Computed values

crystal & symmetry & case & method & remark & result \\
\hline
gas-phase ion-pair formation e⁻ + MoCp(OMe) → MoCp⁺ + OCH3⁻ + e⁻ & - & - & ωB97M-V//ωB97X-D3(BJ) & not checked against measurements & reaction threshold energy from thermochemistry at 0 K 9.13 eV \\
amorphous SiO2 with 4.1 OH per nm² & - & band of the antisymmetric Si-O stretch of O bonded to two Si (one mode per cell) at the reacting site before the step O-H* + O-SiCl3* → (O)2SiCl2* + HCl (earlier: SiCl4 binds at O-H and loses Cl as HCl), 1.5 nm² cell & rev-vdW-DF2 & such values missed their lab check in r2SCAN+rVV10; one small patch, and a learned potential made the glass & band position (harmonic approximation) 1073 cm-1 \\
InGaZnO4 (R3m) with Sc on 6.25% of the In sites (7.7×10²⁰ cm⁻³) & - & crystal with Ga and Zn in separate layers, periodic array of neutral dopants, at the undoped r2SCAN lattice, no spin-orbit coupling & r2SCAN & the same calculation in HSE06 missed its lab check & calculated doped-minus-undoped band gap difference using the host-like band edges 0.072 eV \\
initially bare Mo(110), after adsorbing 14.3 F per nm² & - & reaction 1/2 F2(g) → F(surface), 0.84 nm² cell & r²SCAN+rVV10 & this method missed its lab check & cumulative average reaction energy up to this coverage, starting from zero -4.28 eV; mean ΔE$_{rxn}$ from 10.7 nm⁻² up to this coverage -4.18 eV \\
alpha-alumina & R$\bar{3}$c & vacancy on O's site, defect charge +2, concentration 1e20 cm⁻³, carrier-phonon scattering not included & HSE06 (partly with r²SCAN force constants) + T-matrix and Boltzmann transport & the same calculation in r2SCAN missed its lab check on dopants that give free carriers; the defect's scattering is probably a little low; a lower structure may have been missed; this charge state may not be the stable one & mean phonon-defect scattering rate τ⁻¹ at a frequency of 2 THz 1.1 ns⁻¹; mean phonon-defect scattering rate τ⁻¹ at a frequency of 3 THz 5.8 ns⁻¹; mean phonon-defect scattering rate τ⁻¹ at a frequency of 4 THz 18 ns⁻¹; mean phonon-defect scattering rate τ⁻¹ at a frequency of 6 THz 90 ns⁻¹; mean phonon-defect scattering rate τ⁻¹ at a frequency of 8 THz 130 ns⁻¹; mean phonon-defect scattering rate τ⁻¹ at a frequency of 12 THz 160 ns⁻¹ \\
acid-hydrolytic rupture of the Si–N linkage of Si(NH$_{2}$)$_{3}$-N(SiH$_{3}$)$_{2}$ (a molecular model of silicon nitride) by H$_{3}$O⁺ in aqueous media & - & 1 M etchant, 3 more waters treated explicitly, associative channel & ωB97M-V/SMD//B3LYP-D4 & this method missed its lab check; the change with temperature is unreliable; probably overstates the barrier, as another protonated group would leave first; ωB97M-V's Si-N barriers are far below those from measured etch rates & ΔG‡ at 80 °C (maximum rise in G from the reactants or any prior minimum) 82.0 kJ mol⁻¹; log10(k$_{Eyring}$/s⁻¹) per bond at 80 °C with 1 mol/L etchant 0.7; ΔG‡ at 160 °C (maximum rise in G from the reactants or any prior minimum) 84.8 kJ mol⁻¹; log10(k$_{Eyring}$/s⁻¹) per bond at 160 °C with 1 mol/L etchant 2.7 \\
aqueous cleavage of the Si-O bond of Si(CH3)3-OSi(OH)3 (a cluster model of a silylated oxide or low-k film) by water (helped by H2PO4⁻) & - & 3 additional explicit water molecules, 1 M etchant, direct pathway without adduct formation & r²SCAN-D4/SMD//B3LYP-D4 & this method missed its lab check & ΔG of the reactant complex vs. separated reactants (25 °C) -5.6 kJ mol⁻¹; ΔG‡ relative to separated reactants (Si-O forming, Si-O breaking, 4 H transfers, 25 °C) 103.5 kJ mol⁻¹; G(product complex) − G(separated reactants) at 25 °C 4.9 kJ mol⁻¹ \\
amorphous Ga-Zn oxide (Ga:Zn = 2:1) & - & O atom (bonded to 2 Ga and 1 Zn; 3.06 Å from the defect) at an O vacancy holding two H (charge 0; as two H on metals; the missing O was bonded to 3 Ga; nearest metals Ga at 1.6 Å, Ga at 2.2 Å, Ga at 3.1 Å, Zn at 3.2 Å and Ga at 3.3 Å) & r2SCAN & such values missed their lab check; a learned potential made the glass; the sign means little, as η is near 1 & ¹⁷O quadrupole coupling constant (C_Q) 5.34 MHz; asymmetry η$_{Q}$ of the quadrupole coupling tensor 0.95 \\
gas-phase ligand exchange between MoF$_{6}$ and SiCl$_{4}$ to form MoClF$_{5}$ and SiCl$_{3}$F & - & - & r²SCAN-D4//ωB97X-D3(BJ) & not checked against measurements & H(TS) − H(separated reactants) at 298 K on the singlet (S = 0) surface 112.6 kJ mol⁻¹ \\
pristine W(110) & - & reaction HfCp2Me2 → Hf(C5H5)2Me* + Me* (HfCp2Me2 = bis(cyclopentadienyl)dimethylhafnium) at a full inhibitor layer of trimethoxy(propyl)silane (bound by Si(nPr)(OMe)3 → SiC5H13O2* + CH2O* + ½ H2; 2.0 per nm²), less one molecule per cell,, 1.48 nm² supercell, gas pressure 10 Pa & transition-state theory on optB88-vdW//r²SCAN+rVV10 & not checked against measurements; from a constrained structure, not a true saddle; the reference layer relaxed to a lower form; the true top may be higher; with estimated vibrations & Arrhenius activation energy at 250 °C, relative to the adsorbed state 1.29 eV; log10 of the first-order rate constant for reaction of the adsorbed species, in s⁻¹, at 250 °C 0.7; log10 of the rate constant of the reverse reaction in s⁻¹ at 250 °C 9.3; log10 of the gross forward rate per site in s⁻¹ at 250 °C, not corrected for the reverse reaction 0.5 \\
aqueous oxidation of the Si-H bond of Si(SiH3)(NH2)(OH)-H (a cluster model of silicon with nitrogen) by peracetic acid & - & with 3 extra water molecules treated explicitly, 1 mol L⁻¹ etchant, oxidation via a multistep mechanism & ωB97M-V/SMD//B3LYP-D4 & this method missed its lab check & relative electronic energy of the pre-reactive complex (separated reactants set to zero) -37.5 kJ mol⁻¹; electronic energy of the Si–O bond-forming first transition state with respect to the separated reactants -31.7 kJ mol⁻¹; electronic energy of the intermediate (IM, adduct) relative to the separated-reactant asymptote -77.9 kJ mol⁻¹; electronic energy of the second transition state relative to the separated reactants (H-O forms, Si-H breaks and O-O breaks) -17.0 kJ/mol; electronic energy of the product complex relative to the isolated reactants -534.4 kJ mol⁻¹ \\
H-covered Si(001)-(2×1) with rebonded SB step edges, apart from the reacting sites & - & reaction Si2H6(g) → SiH3* + SiH3* (dissociative adsorption) at the two atoms of the upper terrace's last dimer (bare Si and bare Si), slab model with a 4.73 nm² lateral cell & transition-state theory on rev-vdW-DF2//r²SCAN+rVV10 & r2SCAN+rVV10 missed its lab check on barriers & log10 of the gas-surface reaction rate in s⁻¹ per free site at a reactant gas pressure of 1 Torr and 400 °C 0.2; log10 of the gas-surface reaction rate in s⁻¹ per free site at a reactant gas pressure of 1 Torr and 600 °C 0.6; log10 of the gas-surface reaction rate in s⁻¹ per free site at a reactant gas pressure of 1 Torr and 800 °C 0.8; log10 of the gas-surface reaction rate in s⁻¹ per free site at a reactant gas pressure of 1 Torr and 1000 °C 1.0; log10 of the rate constant in s⁻¹ from the adsorbed state at 400 °C 9.0; log10 of the rate constant in s⁻¹ from the adsorbed state at 600 °C 9.7 \\